First-principles data

orthorhombic ZrRhNiCu intermetallic in Pmmm by PBEsol+DMFT → calculated E_gap 0.00 eV
orthorhombic Ta2VB4 (tantalum vanadium boride) in Immm by HSEsol → calculated E_gap 0.00 eV
orthorhombic PbSn2SiO8 in Cmmm, on the lattice of Sn2GeSiO8 by B1WC → calculated E_gap 2.96 eV
rhombohedral SiH in R-3m by MS0 → calculated E_gap 2.82 eV
tetragonal AsGaO2S in P4mm by WC → calculated E_gap 0.93 eV
monoclinic barium carbonate by DD-r2SCANH → calculated E_gap 8.37 eV
cubic calcium fluoride (CaF2) in Fm-3m by DSH → calculated E_gap 12.89 eV; vs observed: band gap 12.5 eV
tetragonal LuTa2Ge2 (lutetium tantalum germanide) in I4/mmm by WC → calculated E_gap 0.00 eV